intermetallic HfTiZn6 (P-6m2, no. 187) was studied in DFT (r2SCAN), where its wavelength of the reflectance dip equals 500 nm and its dip reflectivity R_dip equals 48 %.
Within r2SCAN+rVV10, Cu2HgGeTeSe3 (Cm) is found to have a solar absorptivity of the opaque material of 66 %, a visible light transmittance of a 10 nm film of 50 %, a spectral width of the indefinite-permittivity range of 0.00 eV and an avg. Im ε_inter for λ from 800 to 2500 nm of 6.7.
Within DFT (r2SCAN), the mercury palladium rhodium oxide HgPdRh2O6 (Cmmm, no. 65) is found to have a real part ε_1 of the complex permittivity for 633 nm light of 11 and an imaginary part of the dielectric function at 633 nm of 4.2.
the calcium bismuth rhodium oxide Ca2BiRhO6 (P21/c, no. 14) was studied in DFT (r2SCAN), where its ΔE(VB1–VB2) equals 0.00 eV.
Sr2GaTaO6 (I4/m) was studied in DFT (r2SCAN), where its mean Sr Bader volume equals 15.6 Å^3, its mean Ga Bader volume equals 6.7 Å^3, its mean Ta Bader volume equals 8.7 Å^3 and its mean O Bader volume equals 12.7 Å^3.
intermetallic LaY2Ni4Ga2 (C2/m, no. 12) was studied in DFT (r2SCAN), where its stiffness coefficient c46 equals 6.3 GPa.
intermetallic ZrCoRhIn (F-43m, no. 216) was studied in DFT (r2SCAN), where its Co–In nearest-neighbor distance equals 2.77 Å, its Zr–Co nearest-neighbor distance equals 2.77 Å and its Zr–Rh nearest-neighbor distance equals 2.77 Å.
Within r2SCAN+U, CaCoTeO6 (Cc, no. 9) is found to have a per-atom electron population of the occupied O(2p) states of 5.0 and a normalized first moment of the occupied O 2p projected density of states about the VBM of -2.48 eV.
Y2AsSe (P4/mmm) was studied in DFT (r2SCAN), where its stiffness coefficient c11 equals 152 GPa, its stiffness coefficient c12 equals 74.6 GPa, its stiffness coefficient c13 equals 24.4 GPa, its stiffness coefficient c33 equals 207 GPa, its stiffness coefficient c44 equals 39.0 GPa and its stiffness coefficient c66 equals 89.1 GPa.
the potassium manganese phosphide KMnP (P4/nmm, no. 129) was studied in DFT (r2SCAN), where its magnetic moment per atom equals 0.00 μ_B/atom.
Within DFT (r2SCAN), the manganese bismuth selenide Mn3Bi2Se2 (C2/m, no. 12) is found to have a plasma frequency of 2.85 eV, an rms Fermi velocity ⟨v_F²⟩^(1/2) of 5.03 ×10⁵ m/s, an electrical resistivity times electron MFP of 32.8 ×10⁻¹⁶ Ω m², a ħω_p,min of 2.77 eV, a largest principal plasma frequency of 2.97 eV and a ρ_0λ along the best axis of 31.1 ×10⁻¹⁶ Ω m².
C4H4N2OS (P21/c, no. 14) was studied in r2SCAN+rVV10, where its mean C Bader volume equals 8.2 Å^3, its mean H Bader volume equals 4.3 Å^3, its mean O Bader volume equals 17.4 Å^3, its mean N Bader volume equals 13.3 Å^3 and its mean S Bader volume equals 32.0 Å^3.
LaIBr (Cmcm) was studied in hybrid DFT (HSE06), where its calculated band gap including spin-orbit coupling equals 0.00 eV.
Within r2SCAN+rVV10, TeOF2 (Pnna, no. 52) is found to have a per-atom electron population of the occupied F(2p) states of 5.6 and a normalized first moment of the occupied F 2p projected density of states about the VBM of -3.22 eV.
Within DFT (r2SCAN), the magnesium indium arsenide MgIn2As2 (P63/mmc, no. 194) is found to have a mean Mg Bader volume of 6.8 Å^3, a mean In Bader volume of 25.9 Å^3 and a mean As Bader volume of 32.8 Å^3.
YNi4ZnAl2 (R-3m) was studied in DFT (r2SCAN), where its average Y Bader charge equals 1.69 e, its average Ni Bader charge equals -1.28 e, its average Zn Bader charge equals 0.16 e and its average Al Bader charge equals 1.64 e.